{"formula": "mercury cadmium telluride (Hg2CdTe3)", "sg": "C2, monoclinic", "xc": "GGA-PBE", "remark": "doubtful", "lattice constant b [Å]": 4.833}
{"formula": "manganese zinc selenide (MnZnSe2)", "sg": "P3m1, trigonal", "case": "(11-20) facet, slab thickness = 4.0 Å", "xc": "GGA-PBEsol", "largest spin moment on one atom [μB]": 4.179}
{"formula": "Ca-Ag compound CaAg", "sg": "Cmcm, orthorhombic", "case": "(1 0 0) facet, slab thickness = 4.1 Å", "xc": "GGA-PBE", "mean distance to the nearest neighbour [Å]": 2.958, "distance between the film's outermost nuclei [Å]": 2.171, "shortest distance between two atoms [Å]": 2.861}
{"formula": "cesium rubidium calcium arsenide (Cs4RbCa2As3)", "sg": "I4/mmm, tetragonal", "xc": "GGA-PBE", "volume [Å³/atom]": 39.9}
{"formula": "rutile SnO2", "sg": "P42/mnm", "case": "(100) surface, 4.8 Å film", "xc": "GGA-PBEsol", "ionization potential [eV]": 8.06, "lab value": "SnO2 (P42/mnm): ionisation energy = 8.6 eV"}
{"formula": "thortveitite-type Y2Si2O7", "case": "Sb replacing Si, substituted fraction x = 1/6", "xc": "GGA-PBEsol", "net spin moment of the cell [μB]": 1, "largest spin moment on one atom [μB]": 0.205}
{"formula": "Zr3CN2", "sg": "P-3m1", "case": "neutral N-on-C antisite, 36-atom cell, from the pure elements", "xc": "PET-MAD-S 1.6 (machine-learned potential)", "formation energy [eV]": -1.73}
{"formula": "ordered Mg0.5Cd0.25Zn0.25O", "sg": "C2/m, monoclinic", "case": "N replacing O (next to 1 Cd, 3 Mg and 2 Zn), dopant: N, 25%", "xc": "GGA-PBE", "remark": "doubtful: the moment doesn't fit the electron count, so bands are partly filled on this k-mesh", "net spin moment of the cell [μB]": 0.750, "largest spin moment on one atom [μB]": 0.180}
{"formula": "chalcopyrite CuGaSe2", "sg": "I-42d", "case": "neutral Cu vacancy, 32-atom cell", "xc": "PBEsol+U", "calculated widest gap near the Fermi level [eV]": 0.626, "calculated gap between filled and empty levels [eV]": 0.000, "lab value": "undoped CuGaSe2 (chalcopyrite, I-42d): band gap = 1.7 eV (direct)"}
{"formula": "ordered W0.5Mo0.5", "sg": "Cmmm, orthorhombic", "case": "(1 0 0) facet, slab thickness = 6.3 Å", "xc": "vdW-DF-cx", "work function [eV]": 3.51}
{"formula": "Ba2ScGaO4F2", "sg": "I4/mmm, tetragonal", "xc": "SevenNet-l3i5 (machine-learned potential)", "bulk modulus [GPa]": 115}
{"formula": "Zn2SO", "sg": "Cm", "case": "(010) surface, 5.2 Å film", "xc": "GGA-PBE", "electron affinity [eV]": 3.94}